Simulation summary

| Compound | Case | Theory | Remark | Onsite force constant Φ<sub>ii</sub> of the tellurium atom along any direction [eV/Å²] |
|---|---|---|---|---|
| ZB InAs | point defect Te<sub>As</sub>, q = +1 | DFT (PBEsol) | the host's gap nearly or wholly closes in this functional | 6.4 |